First-principles data

According to HISS, V_O defect in the interface region of a-SiO₂ on a-InGaZnO₄, interface model 2 (6.6 Å into the amorphous InGaZnO4 from interface 1, at a site bonded to 3 Ga + 1 In) (remark: one site in one model; a metastable level in HSE06; the glass itself may hold the carrier; a nearby site is lower; a lower state of another sort isn't counted; a lower structure may be missing; the same calculation in HSE06 missed its lab check) has an E(+2/+1) − E_V, with E_V of amorphous InGaZnO₄ of 3.19 eV.
According to HSE06 hybrid DFT, V_O + H near the interface of a-Al₂O₃ on a-InGaZnO₄ (5.1 Å into the amorphous Al2O3 from interface 2) (remark: one site in one model; one charge is only metastable; the passivant doesn't stay bonded at the defect; includes a wider rearrangement of the stack; its depth differs with its charge; this method missed its lab check) has an E(+3/+2) − E_V, with E_V of amorphous InGaZnO₄ of 5.58 eV and an E(+3/+1) − E_V, with E_V of amorphous InGaZnO₄ of 3.26 eV.